Simulation summary

formula; system; theory; remark; result
gas-phase formation of Sn(C2H5)Cl and Al(C2H5)2Cl from SnCl2 and Al(C2H5)3 via ligand exchange; -; transition-state theory with Eckart tunneling on ωB97M-V//ωB97X-D3(BJ); "not checked against measurements; in ωB97M-V at 300 °C it's limited by collisions, so only an upper bound; overstated, as the saddle lies below the reactants"; "log10 of the reaction efficiency k/k_coll at 100 °C in the high-pressure limit 0.0; log10 of the reaction efficiency k/k_coll at 200 °C in the high-pressure limit 0.0; log10 of the reaction efficiency k/k_coll at 300 °C in the high-pressure limit -0.3; log10 of the reaction efficiency k/k_coll at 400 °C in the high-pressure limit -1.0"
gas-phase abstraction Rh(C5H4Et)(CO)2 + NH2 -> Rh(cyclo[C(CHCH3)CHCHCHCH])(CO)2 + NH3; -; transition-state theory with Eckart tunneling on ωB97M-V//ωB97X-D3(BJ); not checked against measurements; "log10 of the reaction efficiency k/k_coll at 100 °C in the high-pressure limit -6.6; log10 of the reaction efficiency k/k_coll at 200 °C in the high-pressure limit -6.1; log10 of the reaction efficiency k/k_coll at 300 °C in the high-pressure limit -5.7; log10 of the reaction efficiency k/k_coll at 400 °C in the high-pressure limit -5.4"
gas-phase insertion reaction of SiF2 with MoBr4 giving Mo(SiBrF2)Br3; -; transition-state theory with Eckart tunneling on ωB97M-V//ωB97X-D3(BJ); "this method missed its lab check on rates; in ωB97M-V at 300 °C it's limited by collisions, so only an upper bound; a lower saddle may exist; overstated, as the saddle lies below the reactants; may be far slower at low pressure"; "log10 of the reaction efficiency k/k_coll at 100 °C in the high-pressure limit 0.0; log10 of the reaction efficiency k/k_coll at 200 °C in the high-pressure limit 0.0; log10 of the reaction efficiency k/k_coll at 300 °C in the high-pressure limit -0.1; log10 of the reaction efficiency k/k_coll at 400 °C in the high-pressure limit -0.5"
BBr3 + (CH3)2NNH2 → BBr2NHN(CH3)2 + HBr (gas-phase protonolysis); -; transition-state theory with Eckart tunneling on ωB97M-V//ωB97X-D3(BJ); "this method missed its lab check on rates; overstated, as the saddle lies below the reactants"; "log10 of the reaction efficiency k/k_coll at 100 °C in the high-pressure limit -4.6; log10 of the reaction efficiency k/k_coll at 200 °C in the high-pressure limit -5.0; log10 of the reaction efficiency k/k_coll at 300 °C in the high-pressure limit -5.2; log10 of the reaction efficiency k/k_coll at 400 °C in the high-pressure limit -5.3"
oxygen-transfer redox reaction Pt(PF3)3(g) + N2O(g) → PtO(PF3)3(g) + N2(g); -; transition-state theory with Eckart tunneling on ωB97M-V//ωB97X-D3(BJ); "this method missed its lab check on rates; needs a change of spin, so may be far slower; a path in another spin may be far faster; strong spin-orbit coupling is left out; a far lower saddle may exist"; "triplet-channel log_10(reaction probability per collision) at 100 °C and p → ∞ -42.6; triplet-channel log_10(reaction probability per collision) at 200 °C and p → ∞ -34.3; triplet-channel log_10(reaction probability per collision) at 300 °C and p → ∞ -28.9; triplet-channel log_10(reaction probability per collision) at 400 °C and p → ∞ -25.1"
gas-phase protolysis MoH2Cp2 + (CH3)2NNH2 → MoH(CH3N(CH3)NH)Cp2 + H2; -; transition-state theory with Eckart tunneling on ωB97M-V//ωB97X-D3(BJ); this method missed its lab check on rates; "log10 of the reaction efficiency k/k_coll at 100 °C in the high-pressure limit -42.5; log10 of the reaction efficiency k/k_coll at 200 °C in the high-pressure limit -34.8; log10 of the reaction efficiency k/k_coll at 300 °C in the high-pressure limit -29.8; log10 of the reaction efficiency k/k_coll at 400 °C in the high-pressure limit -26.2"
the gas-phase oxidative addition Rh(EtCp)(CO) + CH3OH → RhH(CH3O)(EtCp)(CO); -; transition-state theory with Eckart tunneling on ωB97M-V//ωB97X-D3(BJ); "this method missed its lab check on rates; may be far slower at low pressure"; "log10 of the reaction efficiency k/k_coll at 100 °C in the high-pressure limit -7.3; log10 of the reaction efficiency k/k_coll at 200 °C in the high-pressure limit -7.1; log10 of the reaction efficiency k/k_coll at 300 °C in the high-pressure limit -6.9; log10 of the reaction efficiency k/k_coll at 400 °C in the high-pressure limit -6.8"
Ta(CH3)3Cl2 + N2H4 → Ta(NH2NH)(CH3)2Cl2 + CH4 (gas-phase protonolysis); -; transition-state theory with Eckart tunneling on ωB97M-V//ωB97X-D3(BJ); this method missed its lab check on rates; "log10 of the reaction efficiency k/k_coll at 100 °C in the high-pressure limit -9.5; log10 of the reaction efficiency k/k_coll at 200 °C in the high-pressure limit -8.9; log10 of the reaction efficiency k/k_coll at 300 °C in the high-pressure limit -8.5; log10 of the reaction efficiency k/k_coll at 400 °C in the high-pressure limit -8.1"
the gas-phase abstraction Cu(dmap)2 + OH → Cu(CH3N(CH3)CHCH(CH3)O)(dmap) + H2O; dmap: 1-dimethylamino-2-propoxide; transition-state theory with Eckart tunneling on ωB97M-V//ωB97X-D3(BJ); "not checked against measurements; spin-contaminated; overstated, as the saddle lies below the reactants"; "log10 of the reaction efficiency k/k_coll at 100 °C in the high-pressure limit -4.1; log10 of the reaction efficiency k/k_coll at 200 °C in the high-pressure limit -4.2; log10 of the reaction efficiency k/k_coll at 300 °C in the high-pressure limit -4.3; log10 of the reaction efficiency k/k_coll at 400 °C in the high-pressure limit -4.3"
formation of IrH2I(CO)3 from IrH(CO)3 and HI by gas-phase oxidative addition; -; transition-state theory with Eckart tunneling on ωB97M-V//ωB97X-D3(BJ); "this method missed its lab check on rates; overstated, as the saddle lies below the reactants; may be far slower at low pressure"; "log10 of the reaction efficiency k/k_coll at 100 °C in the high-pressure limit -1.7; log10 of the reaction efficiency k/k_coll at 200 °C in the high-pressure limit -2.2; log10 of the reaction efficiency k/k_coll at 300 °C in the high-pressure limit -2.5; log10 of the reaction efficiency k/k_coll at 400 °C in the high-pressure limit -2.7"
gas-phase formation of SnHCl and GeH3Cl from SnCl2 and GeH4 via ligand exchange; -; transition-state theory with Eckart tunneling on ωB97M-V//ωB97X-D3(BJ); not checked against measurements; "log10 of the reaction efficiency k/k_coll at 100 °C in the high-pressure limit -17.4; log10 of the reaction efficiency k/k_coll at 200 °C in the high-pressure limit -14.6; log10 of the reaction efficiency k/k_coll at 300 °C in the high-pressure limit -12.7; log10 of the reaction efficiency k/k_coll at 400 °C in the high-pressure limit -11.3"
the gas-phase ligand exchange Nb(C2H5)F4 + Zn(C2H5)2 → Nb(C2H5)2F3 + Zn(C2H5)F; -; transition-state theory with Eckart tunneling on ωB97M-V//ωB97X-D3(BJ); "not checked against measurements; overstated, as the saddle lies below the reactants"; "log10 of the reaction efficiency k/k_coll at 100 °C in the high-pressure limit -7.0; log10 of the reaction efficiency k/k_coll at 200 °C in the high-pressure limit -5.9; log10 of the reaction efficiency k/k_coll at 300 °C in the high-pressure limit -5.8; log10 of the reaction efficiency k/k_coll at 400 °C in the high-pressure limit -5.8"
the gas-phase protolysis Rh(EtCp)(chd) + HBr → Rh(chd)Br + EtCpH; EtCpH: 1-ethylcyclopentadiene, chd: 1,3-cyclohexadiene; transition-state theory with Eckart tunneling on ωB97M-V//ωB97X-D3(BJ); this method missed its lab check on rates; "log10 of the reaction efficiency k/k_coll at 100 °C in the high-pressure limit -13.6; log10 of the reaction efficiency k/k_coll at 200 °C in the high-pressure limit -11.7; log10 of the reaction efficiency k/k_coll at 300 °C in the high-pressure limit -10.4; log10 of the reaction efficiency k/k_coll at 400 °C in the high-pressure limit -9.5"
the gas-phase protolysis Sn(CH3O)Cl3 + CH3OH → Sn(CH3O)2Cl2 + HCl; -; transition-state theory with Eckart tunneling on ωB97M-V//ωB97X-D3(BJ); this method missed its lab check on rates; "log10 of the reaction efficiency k/k_coll at 100 °C in the high-pressure limit -11.5; log10 of the reaction efficiency k/k_coll at 200 °C in the high-pressure limit -10.3; log10 of the reaction efficiency k/k_coll at 300 °C in the high-pressure limit -9.5; log10 of the reaction efficiency k/k_coll at 400 °C in the high-pressure limit -8.9"
gas-phase reaction between Ga(C2H5)3 and atomic Br yielding Ga(CH3CH)(C2H5)2 and HBr by abstraction; -; transition-state theory with Eckart tunneling on ωB97M-V//ωB97X-D3(BJ); "a lower saddle may exist; the pair may be trapped as a complex"; "log10 of the reaction efficiency k/k_coll at 100 °C in the high-pressure limit -4.4; log10 of the reaction efficiency k/k_coll at 200 °C in the high-pressure limit -3.8; log10 of the reaction efficiency k/k_coll at 300 °C in the high-pressure limit -3.3; log10 of the reaction efficiency k/k_coll at 400 °C in the high-pressure limit -3.0"
gas-phase abstraction Cu(Me-amd) + NH2 → Cu(CH3NC(CH3)NCH2) + NH3; Me-amd: N,N'-dimethylacetamidinate; transition-state theory with Eckart tunneling on ωB97M-V//ωB97X-D3(BJ); "not checked against measurements; in ωB97M-V at 300 °C it's limited by collisions, so only an upper bound; overstated, as the saddle lies below the reactants; the pair may be trapped as a complex"; "log10 of the reaction efficiency k/k_coll at 100 °C in the high-pressure limit 0.0; log10 of the reaction efficiency k/k_coll at 200 °C in the high-pressure limit 0.0; log10 of the reaction efficiency k/k_coll at 300 °C in the high-pressure limit 0.0; log10 of the reaction efficiency k/k_coll at 400 °C in the high-pressure limit 0.0"